Calculated properties

spin-polarised G0W0@r2SCAN predicts that ZnNi4O5 [#12] has a margin from the conduction edge up to the lowest empty d level by G0W0 from r2SCAN of 0.44 eV.
spin-polarised G0W0@r2SCAN predicts that CaMn2O4 [#141] (start: r²SCAN) has a margin from the conduction edge up to the lowest empty d level by G0W0 from r2SCAN of 0.00 eV.